Relaxed structures from a DFT study of C on As's site at the B core of the 90° Shockley partial in BAs (F-43m)

They can include metastable forms and reference structures, such as a clean host or a free molecule. Learned potentials proposed many of the starting structures, and made any amorphous part.

The defect in the dipole's cell (As287B288C, charge -1), relaxed in r2SCAN:
576
Lattice="16.5858 -16.6472 0.0114 18.557 16.6472 -0.0169 0 0 13.5337" pbc="T T T"
As 17.337 -14.209 0.02
B 19.25 -13.504 0.018
As 13.289 -11.44 0.015
As 19.158 -11.43 0.014
B 15.242 -10.738 0.017
B 21.073 -10.705 0.012
As 15.203 -8.656 0.012
As 21.042 -8.652 0.009
B 17.162 -7.967 0.012
As 17.177 -5.891 0.012
As 22.987 -5.917 0.004
B 24.933 -5.259 0.02
B 7.269 -5.166 0.005
B 13.256 -5.176 0.006
B 19.141 -5.204 0.009
As 24.965 -3.208 0.03
As 19.219 -3.129 0.009
B 15.337 -2.417 0.003
B 21.193 -2.449 0.001
As 15.562 -0.343 0.02
B 1.004 0.349 0.026
B 17.55 0.35 0.003
As 17.787 2.423 0.008
As 30 2.38 0.015
As 12.059 2.55 0.024
B 25.823 3.021 0.033
B 19.778 3.119 0.006
B 31.943 3.13 0.009
B 13.996 3.176 0.01
As 25.848 5.142 0.013
As 14.074 5.226 0.009
As 19.887 5.195 0.006
B 16.018 5.903 0.006
B 21.871 5.879 0.008
B 27.836 5.862 -0.002
As 10.251 7.975 -0.006
As 16.054 7.964 0.006
As 21.907 7.966 0.004
B 12.19 8.637 0.015
B 17.995 8.661 0.002
B 23.877 8.662 0.008
As 12.184 10.676 0.032
As 17.982 10.733 0
As 23.866 10.758 -0.005
B 14.106 11.374 -0.004
B 19.92 11.433 -0.003
As 19.87 13.509 -0.014
B 15.948 14.179 -0.008
B 26.908 -2.581 0.109
As 3.015 -0.346 0.053
B 6.742 0.357 0.053
B 11.598 0.567 0.297
As 27.214 -0.586 0.409
B 9.947 0.559 0.994
As 29.494 -0.553 1.546
As 9.324 2.535 1.527
B 10.281 -5.125 1.648
As 10.301 -3.008 1.586
B 7.364 5.964 1.643
As 14.414 -14.214 1.709
B 16.342 -13.503 1.712
As 16.241 -11.43 1.707
As 22.044 -11.406 1.691
B 12.258 -10.779 1.706
B 18.178 -10.735 1.705
As 12.235 -8.669 1.697
As 18.139 -8.662 1.703
As 23.932 -8.653 1.679
B 8.291 -7.956 1.708
B 14.211 -7.968 1.705
B 20.08 -7.964 1.702
B 25.875 -8.004 1.696
As 25.874 -5.976 1.706
As 14.226 -5.873 1.704
As 20.094 -5.899 1.701
As 8.29 -5.834 1.693
B 16.209 -5.195 1.704
B 22.044 -5.219 1.697
As 22.109 -3.152 1.698
As 4.258 -3.106 1.708
As 16.282 -3.115 1.705
B 29.706 -2.58 1.697
B 24.062 -2.49 1.714
B 6.208 -2.372 1.692
B 12.378 -2.358 1.682
B 18.276 -2.428 1.698
As 18.474 -0.354 1.691
As 24.235 -0.406 1.682
B 20.478 0.342 1.667
B 33.241 0.346 1.682
B 14.689 0.363 1.726
As 3.645 2.447 1.706
As 14.895 2.439 1.703
As 20.74 2.412 1.69
B 28.873 2.989 1.702
B 16.858 3.125 1.702
B 22.778 3.078 1.692
B 5.523 3.182 1.683
B 11.174 3.303 1.685
As 28.827 5.13 1.691
As 16.963 5.197 1.698
As 22.857 5.17 1.696
As 11.202 5.306 1.693
B 24.859 5.839 1.715
B 13.14 5.935 1.699
B 18.925 5.892 1.697
As 13.159 7.971 1.705
As 18.967 7.968 1.695
As 24.878 7.96 1.7
B 15.09 8.657 1.697
B 20.925 8.664 1.695
As 15.076 10.712 1.697
As 20.916 10.747 1.692
B 16.998 11.419 1.692
B 22.871 11.455 1.69
As 16.935 13.487 1.682
B 18.852 14.197 1.683
As 18.632 16.288 1.693
B 27.805 -5.319 1.755
As 27.802 -3.291 1.799
As 12.723 -0.287 1.767
B 3.973 0.369 1.764
As 26.738 2.318 1.774
As 6.038 -0.278 1.856
B 26.193 0.287 1.936
As 9.844 -0.243 3.027
B 8.349 3.271 3.25
B 9.406 -2.305 3.289
As 32.289 -0.383 3.343
B 23.3 0.307 3.345
B 30.242 0.314 3.316
As 8.33 5.294 3.314
As 17.339 -14.207 3.404
B 19.249 -13.496 3.406
As 13.284 -11.447 3.396
As 19.156 -11.43 3.398
B 15.24 -10.744 3.397
B 21.076 -10.728 3.392
As 9.279 -8.678 3.397
As 15.203 -8.661 3.395
As 21.04 -8.67 3.39
B 11.251 -7.952 3.385
B 17.162 -7.971 3.394
B 22.97 -7.983 3.377
As 17.177 -5.894 3.394
As 22.972 -5.944 3.387
As 11.256 -5.834 3.367
B 24.914 -5.317 3.391
B 13.251 -5.161 3.398
B 19.139 -5.204 3.392
B 7.314 -5.11 3.395
As 24.928 -3.297 3.397
As 30.65 -3.207 3.407
As 13.304 -3.065 3.407
As 19.214 -3.131 3.39
As 7.302 -2.975 3.389
B 3.214 -2.438 3.399
B 15.333 -2.41 3.404
B 21.181 -2.445 3.386
As 21.346 -0.37 3.372
As 2.982 -0.346 3.414
As 15.547 -0.336 3.441
B 1.005 0.353 3.39
B 11.786 0.392 3.443
B 17.558 0.351 3.409
As 17.793 2.424 3.393
As 23.712 2.366 3.414
As 29.969 2.39 3.376
As 6.47 2.546 3.394
As 12.022 2.478 3.373
B 13.972 3.14 3.392
B 19.787 3.116 3.386
B 31.931 3.118 3.377
As 25.843 5.132 3.433
As 14.061 5.207 3.389
As 19.892 5.196 3.386
B 27.84 5.844 3.395
B 16.01 5.89 3.389
B 21.878 5.881 3.386
B 10.249 5.967 3.377
As 10.251 7.991 3.388
As 16.048 7.955 3.387
As 21.915 7.973 3.385
B 12.194 8.638 3.401
B 17.99 8.655 3.387
B 23.892 8.676 3.389
As 12.191 10.67 3.421
As 17.977 10.727 3.384
As 23.89 10.787 3.382
B 14.105 11.384 3.396
B 19.915 11.426 3.383
As 19.843 13.501 3.379
B 15.952 14.181 3.376
B 26.826 -2.592 3.506
B 25.813 3.012 3.476
B 6.926 0.551 3.695
As 26.515 -0.589 3.809
B 8.569 0.547 4.404
As 24.223 -0.563 4.93
As 9.186 2.514 4.929
As 10.289 -3.01 5.042
B 33.231 0.345 5.048
B 7.372 5.951 5.031
As 14.399 -14.218 5.09
B 16.334 -13.51 5.095
As 16.236 -11.435 5.092
As 22.041 -11.398 5.093
B 12.283 -10.747 5.088
B 18.174 -10.74 5.091
As 12.25 -8.652 5.079
As 18.134 -8.668 5.088
As 23.936 -8.656 5.066
B 8.289 -7.96 5.089
B 14.22 -7.959 5.086
B 20.075 -7.974 5.082
B 25.873 -7.988 5.088
As 25.873 -5.957 5.097
As 14.233 -5.871 5.085
As 20.085 -5.913 5.083
As 8.289 -5.841 5.085
B 27.809 -5.305 5.123
B 16.215 -5.195 5.086
B 22.029 -5.242 5.077
B 10.275 -5.128 5.064
As 22.078 -3.192 5.078
As 4.237 -3.125 5.091
As 16.291 -3.118 5.091
B 24.02 -2.576 5.074
B 29.665 -2.505 5.086
B 6.166 -2.376 5.117
B 12.329 -2.352 5.12
B 18.283 -2.427 5.086
As 18.486 -0.352 5.093
As 29.484 -0.409 5.055
B 20.468 0.348 5.072
B 3.853 0.364 5.123
B 14.57 0.369 5.147
As 14.879 2.437 5.092
As 20.727 2.419 5.083
As 3.642 2.452 5.09
B 16.854 3.121 5.083
B 22.747 3.1 5.084
B 28.955 3.094 5.097
B 5.527 3.201 5.096
B 11.124 3.173 5.061
As 11.174 5.232 5.064
As 16.961 5.196 5.081
As 22.847 5.184 5.084
As 28.877 5.184 5.085
B 13.118 5.899 5.082
B 18.925 5.888 5.079
B 24.845 5.862 5.1
As 13.147 7.949 5.088
As 18.966 7.964 5.078
As 24.872 7.97 5.086
B 15.085 8.638 5.079
B 20.924 8.657 5.078
As 15.077 10.694 5.078
As 20.911 10.739 5.075
B 16.997 11.417 5.075
B 22.863 11.441 5.077
As 16.938 13.49 5.073
B 18.857 14.198 5.078
As 18.645 16.289 5.063
As 27.801 -3.273 5.158
As 5.804 -0.298 5.182
As 12.489 -0.263 5.244
As 26.987 2.352 5.165
B 27.531 0.31 5.324
As 8.676 -0.282 6.401
B 9.138 -2.346 6.666
As 21.425 -0.378 6.73
As 32.362 -0.376 6.749
B 23.479 0.308 6.701
B 30.417 0.308 6.717
As 23.752 2.377 6.746
B 8.343 3.247 6.664
As 8.32 5.276 6.718
As 17.337 -14.209 6.791
B 19.25 -13.504 6.794
As 13.289 -11.44 6.783
As 19.159 -11.43 6.784
B 15.242 -10.738 6.785
B 21.074 -10.706 6.778
As 9.274 -8.653 6.793
As 15.203 -8.656 6.781
As 21.042 -8.653 6.775
B 11.254 -7.958 6.768
B 17.162 -7.967 6.78
B 22.978 -7.965 6.76
As 11.265 -5.853 6.752
As 17.177 -5.891 6.78
As 22.987 -5.917 6.77
B 24.933 -5.259 6.786
B 7.268 -5.166 6.775
B 13.255 -5.175 6.776
B 19.141 -5.204 6.776
As 24.965 -3.208 6.796
As 30.647 -3.224 6.762
As 7.206 -3.086 6.839
As 13.308 -3.089 6.79
As 19.219 -3.129 6.777
B 3.261 -2.434 6.813
B 15.335 -2.417 6.784
B 21.192 -2.449 6.768
As 3.012 -0.346 6.841
As 15.56 -0.343 6.794
B 1.002 0.349 6.803
B 17.549 0.35 6.773
As 17.787 2.422 6.777
As 30 2.38 6.783
As 6.493 2.465 6.783
As 12.056 2.547 6.794
B 25.823 3.021 6.802
B 19.778 3.119 6.774
B 31.942 3.13 6.777
B 13.994 3.174 6.777
As 25.848 5.142 6.784
As 14.073 5.225 6.777
As 19.887 5.195 6.774
B 10.247 5.943 6.753
B 16.017 5.902 6.773
B 21.871 5.879 6.776
B 27.837 5.862 6.776
As 10.25 7.974 6.76
As 16.053 7.963 6.773
As 21.907 7.966 6.774
B 12.19 8.636 6.782
B 17.994 8.661 6.77
B 23.876 8.662 6.778
As 12.184 10.676 6.798
As 17.981 10.733 6.768
As 23.865 10.758 6.775
B 14.106 11.374 6.762
B 19.919 11.432 6.77
As 19.867 13.509 6.779
B 15.948 14.179 6.759
B 26.908 -2.581 6.874
B 6.747 0.356 6.865
B 11.59 0.564 7.07
As 27.214 -0.585 7.176
B 9.935 0.555 7.764
As 29.494 -0.553 8.312
As 9.322 2.532 8.296
As 23.933 -8.651 8.445
B 10.268 -5.121 8.407
As 10.213 -3.016 8.396
As 24.236 -0.406 8.449
B 20.479 0.343 8.435
B 7.364 5.966 8.41
As 14.414 -14.214 8.477
B 16.341 -13.503 8.481
As 16.241 -11.43 8.475
As 22.043 -11.401 8.459
B 12.258 -10.778 8.474
B 18.178 -10.734 8.474
As 12.234 -8.666 8.466
As 18.139 -8.662 8.47
B 14.211 -7.968 8.473
B 20.081 -7.964 8.468
B 25.875 -8.003 8.463
B 8.279 -7.92 8.493
As 25.874 -5.975 8.472
As 14.223 -5.873 8.474
As 20.094 -5.9 8.467
As 8.271 -5.769 8.492
B 27.805 -5.319 8.521
B 16.208 -5.195 8.473
B 22.044 -5.219 8.464
As 22.11 -3.152 8.465
As 4.312 -3.107 8.523
As 16.283 -3.115 8.477
B 29.705 -2.58 8.463
B 24.063 -2.49 8.481
B 12.333 -2.358 8.472
B 18.277 -2.428 8.468
As 18.475 -0.354 8.459
As 12.704 -0.293 8.544
B 33.238 0.347 8.45
B 3.999 0.351 8.548
B 14.676 0.36 8.496
As 26.738 2.318 8.542
As 3.654 2.438 8.479
As 14.89 2.436 8.472
As 20.741 2.413 8.457
B 28.873 2.989 8.471
B 16.855 3.124 8.469
B 22.778 3.081 8.459
B 5.523 3.192 8.458
B 11.171 3.301 8.453
As 28.827 5.129 8.463
As 16.961 5.196 8.465
As 22.859 5.174 8.464
As 11.201 5.305 8.46
B 24.86 5.846 8.484
B 13.138 5.933 8.466
B 18.924 5.892 8.464
As 13.158 7.97 8.472
As 18.966 7.968 8.463
As 24.879 7.972 8.473
B 15.089 8.656 8.464
B 20.924 8.667 8.463
As 15.075 10.711 8.464
As 20.914 10.748 8.461
B 16.996 11.418 8.459
B 22.862 11.46 8.469
As 16.928 13.485 8.452
B 18.839 14.195 8.459
As 18.626 16.287 8.465
As 27.802 -3.291 8.565
As 6.092 -0.322 8.685
B 26.194 0.287 8.703
B 6.388 -2.477 8.778
As 9.777 -0.296 9.788
B 8.352 3.281 10.018
B 22.97 -7.982 10.144
As 11.244 -5.826 10.134
C 7.252 -3.021 10.147
B 9.041 -2.444 10.062
As 21.347 -0.369 10.138
As 32.285 -0.383 10.11
B 23.301 0.307 10.112
B 30.24 0.313 10.083
As 29.969 2.388 10.143
As 12.009 2.466 10.139
B 31.93 3.119 10.144
As 8.333 5.3 10.081
B 10.251 5.971 10.144
As 23.914 10.845 10.148
B 19.909 11.424 10.15
As 19.839 13.497 10.147
B 15.945 14.18 10.143
As 17.341 -14.208 10.171
B 19.252 -13.499 10.173
As 13.284 -11.447 10.163
As 19.157 -11.432 10.165
B 15.24 -10.744 10.164
B 21.075 -10.723 10.158
As 9.274 -8.664 10.164
As 15.203 -8.661 10.162
As 21.039 -8.667 10.157
B 17.162 -7.971 10.161
B 11.247 -7.945 10.153
As 17.178 -5.894 10.161
As 22.972 -5.943 10.153
B 24.914 -5.316 10.158
B 13.242 -5.16 10.165
B 19.14 -5.204 10.158
B 7.299 -4.771 10.158
As 24.929 -3.297 10.164
As 30.646 -3.208 10.174
As 13.288 -3.064 10.175
As 19.218 -3.132 10.157
B 3.208 -2.453 10.166
B 15.325 -2.41 10.172
B 21.183 -2.445 10.153
As 2.982 -0.358 10.18
As 15.542 -0.336 10.207
B 1.006 0.352 10.156
B 11.744 0.368 10.209
B 17.556 0.352 10.176
As 17.793 2.425 10.16
As 23.713 2.367 10.18
As 6.473 2.563 10.164
B 25.813 3.014 10.243
B 13.963 3.134 10.159
B 19.788 3.12 10.152
As 25.843 5.136 10.2
As 14.057 5.203 10.156
As 19.895 5.201 10.153
B 16.007 5.888 10.156
B 21.883 5.892 10.153
B 27.837 5.851 10.162
As 10.252 7.994 10.155
As 16.046 7.953 10.154
As 21.925 7.991 10.151
B 12.195 8.639 10.168
B 17.988 8.653 10.154
B 23.907 8.712 10.155
As 12.191 10.671 10.188
As 17.974 10.725 10.151
B 14.104 11.384 10.162
B 26.827 -2.592 10.273
B 6.937 0.586 10.461
As 26.516 -0.589 10.576
B 8.571 0.568 11.17
B 6.351 -2.498 11.562
As 24.224 -0.562 11.697
As 9.192 2.522 11.695
As 23.937 -8.654 11.833
As 12.25 -8.65 11.844
B 20.075 -7.974 11.849
B 8.276 -7.922 11.836
As 14.232 -5.872 11.849
As 8.268 -5.772 11.817
B 22.03 -5.242 11.844
B 10.262 -5.12 11.838
As 22.079 -3.192 11.845
As 4.298 -3.128 11.807
As 10.206 -3.014 11.769
B 24.021 -2.576 11.841
B 18.285 -2.427 11.849
As 29.483 -0.41 11.822
B 20.469 0.348 11.838
B 33.228 0.345 11.813
As 20.728 2.42 11.849
B 16.852 3.12 11.849
B 22.748 3.103 11.85
B 11.126 3.178 11.827
As 11.175 5.235 11.83
As 16.96 5.195 11.847
As 22.849 5.188 11.849
As 28.878 5.183 11.848
B 13.119 5.901 11.848
B 18.925 5.888 11.845
B 7.372 5.954 11.798
As 18.966 7.964 11.844
As 24.873 7.982 11.847
B 15.085 8.638 11.846
B 20.923 8.66 11.843
As 15.076 10.693 11.845
As 20.91 10.74 11.84
B 16.995 11.416 11.842
B 22.855 11.445 11.832
As 16.932 13.489 11.838
B 18.847 14.196 11.836
As 18.641 16.288 11.825
As 14.399 -14.218 11.855
B 16.333 -13.509 11.86
As 16.236 -11.435 11.858
As 22.039 -11.391 11.859
B 12.282 -10.745 11.854
B 18.174 -10.739 11.856
As 18.134 -8.667 11.854
B 14.22 -7.959 11.852
B 25.873 -7.987 11.855
As 25.874 -5.956 11.864
As 20.085 -5.913 11.85
B 27.809 -5.304 11.891
B 16.214 -5.195 11.851
As 27.8 -3.273 11.926
As 16.294 -3.118 11.852
B 29.664 -2.505 11.854
B 12.286 -2.352 11.866
As 5.838 -0.352 11.887
As 18.487 -0.352 11.858
B 3.877 0.348 11.871
B 14.562 0.367 11.91
As 3.65 2.445 11.85
As 14.876 2.436 11.857
As 26.988 2.352 11.931
B 28.955 3.093 11.862
B 5.525 3.215 11.857
B 24.846 5.87 11.865
As 13.147 7.95 11.855
As 12.472 -0.267 12.004
B 27.531 0.31 12.092
As 8.68 -0.275 13.171
B 9.139 -2.341 13.43
B 8.343 3.249 13.427
As 9.274 -8.652 13.538
B 11.254 -7.957 13.533
B 22.978 -7.965 13.528
As 11.265 -5.852 13.513
As 30.647 -3.224 13.53
As 7.206 -3.087 13.461
As 13.312 -3.089 13.53
B 3.265 -2.433 13.531
As 21.425 -0.378 13.496
As 32.362 -0.376 13.515
B 23.479 0.308 13.467
B 30.417 0.308 13.483
As 23.752 2.377 13.511
As 6.491 2.465 13.529
As 8.32 5.277 13.485
B 10.247 5.944 13.519
